DFT results

S on C's site next to vanadium (V, which isn't a vacancy) on Si's site in 4H-SiC (P63mc) (4H polytype, charge +2, spin 1/2, on the quasi-cubic site of C and the quasi-cubic site of Si, about Cs symmetry, nucleus: C with 3 Si at 1.87 to 1.92 Å and 1 V at 1.88 Å, 1.88 Å from the atom with the most spin) was studied in r²SCAN on HSE06 geometries, where its spin density integrated over the atom's Voronoi cell equals -0.050 electrons.